According to HSE06, BCoNi2 in P1 (remark: doubtful: it includes the strain energy of another functional's geometry) has a ΔE_mix vs. I-42m Ni3B and I-42m Co3B of -41.83 meV/atom.